Calculated properties

Formula & Space group & System & Functional & Result \\
\hline
Cs2ZnCl4 & P21/m & - & DFT (PBEsol) & average volume per atom 32.9 A^3/atom \\
In₂GaAs₂Sb(010) surface & Imm2 & 12.9 Å thick film & r2SCAN meta-GGA & E_surf 0.59 J m⁻² \\